DFT results

K$_{2}$CaP$_{4}$O$_{12}$ in No. 82 by r²SCAN -> formation energy -2.6 eV atom⁻¹